Simulation summary

## interstitial O2 in a-InGaZnO with In:Ga:Zn = 1:3:2
DD-PBE0 results
remark: a learned potential made the glass; not checked against measurements; it may sooner change its charge at most sites; a lower hop is often missed; one hop doesn't show how mobile it is; the sites that gave a value needn't be typical
SD of the minimum one-step O2 hopping barrier across sites bordering voids (charge state 0): 1.26 eV